Calculated properties

Within PBE+D3(BJ), the (10-11) surface of Sn4As3 (R-3m) (10.6 Å film) is found to have a work function φ of 4.4 eV.
tetragonal ZrHfSr2O6 (P4/mbm, #127) was studied in PBEsol, where its average electron effective mass equals 0.67 m_e.
the (0 0 1) monoclinic TiGe2O6 surface (C2, #5) (17.3 Å film) was studied in revPBE (remark: doubtful: it includes the strain energy of another functional's geometry), where its surface energy γ equals 0.8 J m-2.
The (1 1 0) face of tetragonal magnesium chromate (MgCrO4) (I4_1/amd, #141) (7.0 Å film) was studied in PBEsol (remark: doubtful), where its conduction band minimum below the vacuum level equals 5.7 eV.
the (1 0 1) tetragonal Cr2BaAs2 surface (I4/mmm, #139) (7.6 Å film) was studied in PBEsol (remark: not the ground state), where its mean nearest-neighbour (NN) spacing equals 2.573 angstrom, its slab thickness d between the centres of the outermost atoms equals 6.495 angstrom and its shortest interatomic distance d_min equals 2.390 angstrom.
Within PBE+D3(BJ), In2Ga3AlN6 (P3m1) is found to have a calculated largest eigenvalue gap in the neighborhood of the Fermi level of 0.489 eV and a calculated HOMO-LUMO energy gap ΔEHL of 0.489 eV.
A (0001)-oriented slab of niobium monocarbide (NbC) (about 9 Å thick, with In for the outermost Nb) was studied in PBEsol, where its density of states within about 0.2 eV of the Fermi energy equals 0.184 states/eV per atom.
orthorhombic Ti2TaNbSi4 (Pmmm, #47) was studied in r2SCAN, where its density of states within about 0.4 eV of the Fermi energy equals 0.454 states/eV per atom.
Within r2SCAN, the (1 1 0) L10 PtPd surface (17.5 Å film) is found to have a mean nearest-neighbour (NN) spacing of 2.745 angstrom, a slab thickness d between the centres of the outermost atoms of 15.79 angstrom and a shortest interatomic distance d_min of 2.695 angstrom.
Within PBEsol, the (11-20) rhombohedral Al4GaP2Sb3 surface (R3m, #160) (4.2 Å film) is found to have a mean nearest-neighbour (NN) spacing of 2.459 angstrom, a slab thickness d between the centres of the outermost atoms of 2.990 angstrom and a shortest interatomic distance d_min of 2.296 angstrom.
Within r2SCAN, the (110) surface of zinc-blende FeN (F-43m) (7.5 Å film) (remark: doubtful) is found to have a work function φ of 5.2 eV.
Within PET-OMAD-S (machine-learned potential), a neutral strontium self-interstitial (Sr(i)) in trigonal strontium digermanide (27-atom cell, Ge-rich) is found to have a formation enthalpy of 4.3 eV.
orthorhombic VTi2C3 (Immm, #71) was studied in rev-vdW-DF2, where its calculated bandgap energy equals 0.0 eV.
Within SevenNet-0 (machine-learned potential), a substitutional carbon impurity at the nitrogen site (CN) (site 2 of 2) in β-tin(IV) nitride (1 in 16) is found to have a substitution energy E_sub of 2.4 eV.
Within optB88-vdW, a (001)-oriented slab of strontium sulphide (SrS) (about 9 Å thick, with Ba for the outermost Sr) is found to have a conduction band minimum below the vacuum level of 1.1 eV.
Within AM05, Ni2Cu5 (C2/m) is found to have a calculated bandgap energy of 0.0 eV.